methylated amorphous SiO<sub>2</sub> with 2.8 Si-CH<sub>3</sub>/nm² and 1.4 OH/nm² (model of SiOCH), reaction O-H* + Mo(C6H6)2 → O-Mo(C6H6)(C6H6·H)*, 1.45 nm² of surface per supercell / optB88-vdW//r2SCAN+rVV10 (remark: r2SCAN+rVV10 missed its lab check on barriers; a lower path may exist; a structure isn't fully relaxed; one patch of a glass that a learned potential made; the slab may have a lower form) / apparent barrier (transition state vs. separated reactants): 0.47 eV
amorphous HfO2 with 6.7 OH per nm², reaction O-[C3H9Si]* + Hf(MeCp)2Me(OMe) → O-Hf(MeCp)2(OMe)* + [C3H9Si]Me (Hf(MeCp)2Me(OMe) = methoxo(methyl)bis(methylcyclopentadienyl)hafnium) at a full inhibitor layer of (dimethylamino)trimethylsilane (bound by SiMe3(NMe2) + H* → SiC3H9* + C2H7N; 2.5 per nm²), 1.19 nm² cell / rev-vdW-DF2//r2SCAN+rVV10 (remark: not checked against measurements; a higher saddle may lie on the way; a spectator ligand has slipped on or left its metal; an unconfirmed saddle; one patch of a glass that a learned potential made) / apparent barrier (transition state vs. separated reactants): 2.93 eV / reaction barrier from the adsorbed state: 3.60 eV
β-Si<sub>3</sub>N<sub>4</sub>(0001) slab carrying 6.0 OH and 6.0 NH surface groups per nm², reaction O-H* + Ru(acac)3 → O-Ru(acac)2* + Hacac (Ru(acac)3 = tris(acetylacetonato)ruthenium), 1.50 nm² of surface per supercell / HSE06-D3(BJ)//r2SCAN+rVV10 (remark: r2SCAN+rVV10 missed its lab check on barriers; the saddle covers only part of the step; the slab has a lower form) / apparent barrier (transition state vs. separated reactants): 0.09 eV
clean Ru(0001), reaction HfCp(OMe)3 → C8H13HfO3* + H* (by C-H scission; HfCp(OMe)3 = (cyclopentadienyl)trimethoxohafnium) at a full inhibitor layer of acetylacetone (enol) (bound by Hacac → C5H7O2* + ½ H2; 2.5 per nm²), less one molecule per cell,, 1.57 nm² of surface per supercell / optB88-vdW//r2SCAN+rVV10 (remark: not checked against measurements; an unconfirmed saddle; other bonds change too) / apparent barrier (transition state vs. separated reactants): -0.31 eV / reaction barrier from the adsorbed state: 0.79 eV / TS energy on the inhibited surface relative to that on the uninhibited surface, each at its best site: 1.50 eV
clean W(110), reaction Mo(C6H6)2 → C12H11Mo* + H* (by C-H scission) at a full inhibitor layer of (dimethylamino)trimethylsilane (bound by SiMe3(NMe2) → SiC5H14N* + ½ H2; 2.0 per nm²), less one molecule per cell,, 1.48 nm² of surface per supercell / optB88-vdW//r2SCAN+rVV10 (remark: not checked against measurements; a structure isn't fully relaxed) / apparent barrier (transition state vs. separated reactants): -2.66 eV / TS energy on the inhibited surface relative to that on the uninhibited surface, each at its best site: 0.20 eV / reaction energy from the separated reactants to the adsorbed products: -3.22 eV
amorphous Al<sub>2</sub>O<sub>3</sub> with 7.2×10¹⁴ OH/cm², reaction O-H* + MoO2Cl2 → O-MoO2Cl* + HCl at a full inhibitor layer of CF3C2H4SH (bound by CF3C2H4SH + OH* → C3H4SF3* + H2O; 2.7 per nm²), less one molecule per cell,, 1.11 nm² of surface per supercell / optB88-vdW//r2SCAN+rVV10 (remark: not checked against measurements; from a constrained structure, not a true saddle; one patch of a glass that a learned potential made; the slab has a lower form) / apparent barrier (transition state vs. separated reactants): -0.15 eV / reaction barrier from the adsorbed state: 1.25 eV
Cu native-oxide surrogate, Cu<sub>2</sub>O(100) with 5.6 bridging OH per square nanometer, reaction Ru(tmm)(CO)3 → Ru(tmm)(CO)2* + CO (Ru(tmm)(CO)3 = tricarbonyl(trimethylenemethane)ruthenium) at a full inhibitor layer of 3-hexyne (bound by hexyne + H* → C6H11*; 2.8 per nm²), less one molecule per cell,, 1.43 nm² of surface per supercell / optB88-vdW//r2SCAN+rVV10 (remark: not checked against measurements) / apparent barrier (transition state vs. separated reactants): 0.97 eV / reaction barrier from the adsorbed state: 1.98 eV / TS energy on the inhibited surface relative to that on the uninhibited surface, each at its best site: 0.30 eV / reaction energy from the separated reactants to the adsorbed products: 0.61 eV / energy of the separated products relative to the separated reactants: 1.15 eV
bare TiN(100) surface, reaction Ru(EtCp)(dmpd) → Ru(dmpd)* + EtCp* (Ru(EtCp)(dmpd) = (2,4-dimethylpentadienyl)(ethylcyclopentadienyl)ruthenium) at a full inhibitor layer of acetic acid (bound by AcOH → C2H3O2* + ½ H2; 5.6 per nm²), 1.78 nm² of surface per supercell / r2SCAN+rVV10 (remark: not checked against measurements; a surface atom is drawn up, over an unknown barrier; from a constrained structure, not a true saddle; its electronic state is in doubt) / apparent barrier (transition state vs. separated reactants): 6.15 eV / reaction barrier from the adsorbed state: 6.78 eV / TS energy on the inhibited surface relative to that on the uninhibited surface, each at its best site: 5.88 eV
amorphous TiO<sub>2</sub> with 4.1×10¹⁴ OH/cm², reaction O-[C6H11]* + Hf(NMe2)4 → O-Hf(NMe2)3* + [C6H11]NMe2 (Hf(NMe2)4 = tetrakis(dimethylamido)hafnium) at a full inhibitor layer of 3-hexyne (bound by hexyne + H* → C6H11*; 2.7 per nm²), less one molecule per cell,, 1.46 nm² of surface per supercell / optB88-vdW//r2SCAN+rVV10 (remark: not checked against measurements; one patch of a glass that a learned potential made) / apparent barrier (transition state vs. separated reactants): -0.58 eV / reaction barrier from the adsorbed state: 0.55 eV / reaction energy from the separated reactants to the adsorbed products: -2.39 eV / energy of the separated products relative to the separated reactants: -1.43 eV
clean Mo(110), reaction Hf(NMe2)4 → C8H23HfN4* + H* (by C-H scission; Hf(NMe2)4 = tetrakis(dimethylamido)hafnium) at a full inhibitor layer of pyridine (bound by pyridine → C5H4N* + ½ H2; 4.6 per nm²), 1.54 nm² of surface per supercell / rev-vdW-DF2//r2SCAN+rVV10 (remark: not checked against measurements) / apparent barrier (transition state vs. separated reactants): 1.63 eV / reaction barrier from the adsorbed state: 2.23 eV / TS energy on the inhibited surface relative to that on the uninhibited surface, each at its best site: 4.45 eV
fluorinated silica glass (SiOF) at 7 at.% F (simulated as Si<sub>36</sub>F<sub>8</sub>O<sub>68</sub>), reaction Si-O + H2 → Si-H + H-O of one molecule with one Si-O bond, single site selected for low E<sub>TS</sub>, d(Si–O) = 1.62 Å, θ(Si–O–Si) = 122°, attacked Si bonded to 1 F + 3 O, leaving O to 2 Si / PBE0-D3(BJ) on r2SCAN+rVV10 geometries (remark: barely checked against measurements; the glass is a bond-switching model; probably about 0.2 eV too low, to judge by coupled cluster on molecules) / energy of the transition state with respect to the separated reactants (free molecule and glass): 2.22 eV / barrier height from the molecule's lowest-energy configuration adjacent to the bond: 2.31 eV
Si<sub>36</sub>N<sub>22</sub>C<sub>28</sub>H<sub>54</sub> model of a-SiCN:H at 39 at% H, reaction Si-CH3 + H2O → Si-OH + CH4 of one molecule with one Si-CH3 bond, scissile bond of 1.86 Å chosen to give a low-energy transition structure, attacked Si center bearing 3 N and 1 C, departing C bearing 3 H and 1 Si, angled 109°, 112° and 113° from that bond / r2SCAN+rVV10 (remark: barely checked against measurements; the glass is a bond-switching model; probably about 0.2 eV too low, to judge by coupled cluster on molecules) / energy of the transition state with respect to the separated reactants (free molecule and glass): 1.45 eV / barrier height from the molecule's lowest-energy configuration adjacent to the bond: 1.83 eV
amorphous Ta<sub>2</sub>O<sub>5</sub> with 4.7×10¹⁴ OH/cm², reaction O-H* + Ru(tmm)(CO)3 → O-Ru(CO)3(tmm·H)* (Ru(tmm)(CO)3 = tricarbonyl(trimethylenemethane)ruthenium) at a full inhibitor layer of aniline (bound by aniline + OH* → C6H6N* + H2O; 3.9 per nm²), less one molecule per cell,, 1.27 nm² of surface per supercell / r2SCAN+rVV10 (remark: not checked against measurements; one patch of a glass that a learned potential made; the slab has a lower form) / apparent barrier (transition state vs. separated reactants): 0.61 eV / reaction barrier from the adsorbed state: 1.24 eV / TS energy on the inhibited surface relative to that on the uninhibited surface, each at its best site: 0.35 eV / reaction energy from the separated reactants to the adsorbed products: -0.61 eV